Calculations on vacancy-mediated zirconium diffusion in hexagonal molybdenum phosphide (MoP) in P-6m2, #187 (replacing molybdenum, with a molybdenum-site vacancy as its partner) with r2SCAN (remark: this method missed its lab check; a structure wasn't relaxed in its final electronic state) yield a diffusion activation energy at constant vacancy concentration of 3.97 eV.
With PBEsol on r2SCAN geometries, we obtain for vacancy-mediated magnesium diffusion in cubic hafnium carbide (HfC) in Fm-3m, #225 (replacing hafnium, with a hafnium-site vacancy as its partner) (remark: the same calculation in r2SCAN missed its lab check; a lower path may be missing) a diffusion activation energy at constant vacancy concentration of 3.46 eV.
With PBEsol on r2SCAN geometries, we obtain for vacancy-mediated zinc diffusion in tetragonal Ti2CN in I41/amd, #141 (atomically ordered alloy, impurity substituting for titanium and paired with a vacant titanium site) (remark: the same calculation in r2SCAN missed its lab check) a diffusion activation energy at constant vacancy concentration of 4.03 eV.
Calculations on vacancy-mediated manganese diffusion in cubic OsAl in Pm-3m, #221 (replacing osmium, with an osmium-site vacancy as its partner) with RPBE on r2SCAN geometries (remark: the same calculation in r2SCAN missed its lab check; an upper bound) yield a diffusion activation energy at constant vacancy concentration of 2.71 eV.
Calculations on vacancy-mediated hafnium diffusion in cubic nickel monoaluminide (NiAl) in Pm-3m, #221 (starting from an Hf_Ni–V_Ni pair, whose minimum-energy arrangement puts Hf on the Al sublattice) with r2SCAN (remark: this method missed its lab check; an upper bound) yield a diffusion activation energy at constant vacancy concentration of 2.34 eV.
Calculations on vacancy-mediated osmium diffusion in cubic ruthenium monosilicide (RuSi) in Pm-3m, #221 (starting from an Os_Si–V_Si pair, whose minimum-energy arrangement puts Os on the Ru sublattice) with RPBE on r2SCAN geometries (remark: the same calculation in r2SCAN missed its lab check; may not be converged with the cell's size) yield a diffusion activation energy at constant vacancy concentration of 1.19 eV.
With optB86b-vdW on r2SCAN geometries, we obtain for Rh migration by the vacancy mechanism in W2C in P-31m (on W's site, paired with a vacancy of W) (remark: the same calculation in r2SCAN missed its lab check) a diffusion activation energy at constant vacancy concentration of 2.57 eV.
Calculations on vacancy-mediated nickel diffusion in cubic cobalt disilicide (CoSi2) in Fm-3m, #225 (starting from an Ni_Si–V_Si pair, whose minimum-energy arrangement puts Ni on the Co sublattice) with optB86b-vdW on r2SCAN geometries (remark: the same calculation in r2SCAN missed its lab check; an upper bound; a lower path may be missing) yield a diffusion activation energy at constant vacancy concentration of 1.46 eV.
With optB86b-vdW on r2SCAN geometries, we obtain for vacancy-mediated tin diffusion in cubic ScAl in Pm-3m, #221 (starting from an Sn_Sc–V_Sc pair, whose minimum-energy arrangement puts Sn on the Al sublattice) (remark: the same calculation in r2SCAN missed its lab check; the whole cell distorts, so it may depend on the cell's size; may not be converged with the cell's size; an upper bound) a diffusion activation energy at constant vacancy concentration of 0.91 eV.
With RPBE on r2SCAN geometries, we obtain for Be migration by the vacancy mechanism in NiSi in Pnma (on Si's site, paired with a vacancy of Si, axes b < a < c) (remark: the same calculation in r2SCAN missed its lab check) a diffusion activation energy at constant vacancy concentration of 0.97 eV.
With PBEsol on r2SCAN geometries, we obtain for vacancy-mediated tin diffusion in cubic niobium carbide (NbC) in Fm-3m, #225 (replacing niobium, with a niobium-site vacancy as its partner) (remark: the same calculation in r2SCAN missed its lab check; the ideal crystal is unstable in this method; an upper bound) a diffusion activation energy at constant vacancy concentration of 5.01 eV.
With PBEsol on r2SCAN geometries, we obtain for vacancy-mediated indium diffusion in trigonal Ni2Al3 in P-3m1, #164 (starting from an In_Ni–V_Ni pair, whose minimum-energy arrangement puts In on the Al sublattice) (remark: the same calculation in r2SCAN missed its lab check; an upper bound) a diffusion activation energy at constant vacancy concentration of 1.69 eV.
With RPBE on r2SCAN geometries, we obtain for vacancy-mediated yttrium diffusion in cubic Mo3Al in Pm-3n, #223 (replacing molybdenum, with a molybdenum-site vacancy as its partner) (remark: the same calculation in r2SCAN missed its lab check) a diffusion activation energy at constant vacancy concentration of 2.73 eV.
Calculations on Mn migration by the vacancy mechanism in TiTaN2 in I41/amd (an ordered alloy, on N's site, paired with a vacancy of N) with r2SCAN (remark: this method missed its lab check; a lower path may be missing) yield a diffusion activation energy at constant vacancy concentration of 1.84 eV.
Calculations on vacancy-mediated nickel diffusion in orthorhombic titanium disilicide (TiSi2) in Cmcm, #63 (substituting for Si, with an Si vacancy partner, cell setting a < c < b) with PBEsol on r2SCAN geometries (remark: the same calculation in r2SCAN missed its lab check) yield a diffusion activation energy at constant vacancy concentration of 1.58 eV.
With optB86b-vdW on r2SCAN geometries, we obtain for Sc migration by the vacancy mechanism in Ta2AlC in P63/mmc (starting from Sc on Al's site and a vacancy of Al, whose lowest pair has Sc moved to Ta's site) (remark: the same calculation in r2SCAN missed its lab check) a diffusion activation energy at constant vacancy concentration of 1.01 eV.